Relaxed structures from a DFT study of Au on Zr's site in ZrO2 (P21/c)

They can include metastable forms, forms that only their symmetry keeps from distorting, and reference structures, such as a clean host or a free molecule. Many lattices were held, and may come from another functional. Learned potentials proposed many of the starting structures, and made any amorphous part.

A supercell with the defect (1 Au, 96 O and 47 Zr atoms, charge -3), relaxed in r2SCAN:
144
Lattice="-4.2917 -10.4497 -5.2508 4.2917 -10.4497 5.2508 -11.1685 5.2249 5.2802" pbc="T T T"
Zr -3.418 -10.237 -3.76
O -4.987 -9.124 -2.684
O -4.479 -6.592 -2.502
O -4.505 -11.781 -2.447
O -2.608 -14.721 -1.853
O -7.791 -9.577 -1.801
O -2.615 -9.546 -1.839
O -2.673 -4.422 -1.786
Zr -6.062 -10.67 -1.494
Zr -6.054 -5.454 -1.51
Zr -3.82 -13.272 -1.087
Zr -8.974 -8.062 -1.088
Zr -3.814 -8.075 -1.091
O -7.266 -12.176 -0.79
O -2.122 -12.134 -0.776
O -7.242 -6.975 -0.794
O -2.09 -6.975 -0.786
O -12.398 -6.947 -0.79
O -2.162 -17.213 -0.655
O -5.39 -14.389 -0.113
O -0.249 -14.372 -0.118
O -10.534 -9.191 -0.102
O -5.394 -9.186 -0.082
O -0.23 -9.165 -0.126
O -10.516 -3.962 -0.111
O -5.403 -3.959 -0.104
O -0.235 -4.003 -0.094
O -0.18 -19.507 0.017
O -10.061 -6.509 0.129
O -4.91 -6.503 0.118
O -4.934 -11.718 0.154
O -3.045 -13.951 0.813
O -8.212 -8.729 0.834
O -3.049 -8.747 0.817
O -13.275 -3.586 0.796
O -8.209 -3.472 0.823
O -3.079 -3.512 0.847
Zr -1.294 -18.062 1.121
Zr -6.515 -12.86 1.118
Zr -1.311 -12.826 1.102
Zr -11.661 -7.616 1.113
Zr -6.491 -7.627 1.117
Zr -1.323 -7.635 1.118
Zr -11.655 -2.399 1.105
Zr -6.489 -2.375 1.122
Zr -1.3 -2.396 1.117
Zr -4.23 -15.45 1.546
Zr 0.916 -15.447 1.516
Zr 1.009 -10.18 1.494
Zr -9.398 -5.007 1.517
Zr -4.253 -5.01 1.527
Zr 0.922 -4.994 1.51
Zr -4.232 0.23 1.522
Zr -9.427 -10.245 1.557
Zr -4.257 -10.241 1.553
O -2.547 -11.353 1.842
O -7.69 -11.338 1.84
O -7.654 -6.082 1.777
O -2.534 -6.126 1.826
O -7.693 -0.866 1.824
O -2.531 -0.891 1.83
O -2.533 -16.543 1.89
O -12.824 -6.13 1.87
O -5.799 -14.324 2.519
O -0.672 -14.348 2.509
O -10.968 -9.074 2.532
O -5.828 -9.109 2.536
O -0.671 -9.134 2.536
O -10.968 -3.878 2.517
O -5.821 -3.876 2.512
O -0.668 -3.884 2.52
O -5.819 1.353 2.514
O -0.207 -11.827 2.727
O -5.341 -6.577 2.732
O -5.32 -17.02 2.763
O -5.358 -11.786 2.77
O -10.514 -11.728 2.806
O -10.475 -6.546 2.758
O -0.213 -6.549 2.754
O -10.503 -1.325 2.753
O -5.362 -1.33 2.762
O 1.878 -8.817 3.011
O -8.593 -14.785 3.446
O -3.483 -9.567 3.447
O -8.624 -4.338 3.385
O -3.502 -4.347 3.444
O -8.655 0.935 3.425
O -3.482 -14.779 3.468
O -8.655 -9.584 3.458
Zr -6.919 -15.899 3.736
Zr -1.74 -10.662 3.724
Zr -12.068 -5.442 3.747
Zr -6.916 -5.449 3.727
Zr -1.781 -5.43 3.738
Zr -6.955 -0.195 3.742
Zr -6.937 -10.678 3.762
Zr -12.073 -10.647 3.781
Zr -12.07 -0.228 3.77
Au 2.227 -10.508 4.038
Zr -9.826 -2.831 4.12
Zr -9.874 -13.337 4.166
Zr -4.673 -13.265 4.166
Zr 0.476 -13.31 4.162
Zr -4.691 -8.054 4.164
Zr -9.817 -8.038 4.167
Zr 0.476 -7.984 4.174
Zr -4.702 -2.838 4.177
Zr -9.919 2.487 4.155
O -8.05 -7.029 4.348
O 2.311 -12.461 4.434
O -2.95 -6.965 4.439
O -8.129 -1.681 4.443
O -8.122 -12.179 4.468
O -2.951 -12.164 4.461
O -1.085 -9.179 5.143
O -6.26 -3.964 5.12
O -6.247 -9.19 5.162
O -5.763 -6.484 5.319
O -10.912 -11.676 5.403
O -5.777 -11.719 5.389
O -0.618 -11.728 5.378
O -10.94 -6.478 5.365
O -0.649 -6.456 5.386
O -10.921 -1.295 5.403
O -5.797 -1.289 5.412
O -10.808 3.831 5.56
O -8.996 -3.554 5.864
O -3.905 -3.519 6.048
O -9.022 1.669 6.05
O -9.071 -8.736 6.078
O -3.916 -8.714 6.06
O 1.209 -8.646 6.116
Zr -7.33 -7.575 6.393
Zr -2.202 -7.606 6.369
Zr -7.375 -2.416 6.409
Zr -5.134 -10.2 6.81
O -8.557 -6.106 6.8
Zr -5.166 -5.03 6.828
O -8.559 -11.37 7.108
O -3.34 -6.084 7.067
O -8.567 -0.911 7.134
O -6.522 -3.756 7.711
O -6.753 -9.135 7.802
O -6.041 -6.666 7.874
